DFT results

Within LAK, AsI3 [R-3] is found to have a ΔEf of -0.2 eV per atom. In experiments on it, the formation enthalpy is -0.151 eV/atom (D0_5, trigonal, 298 K).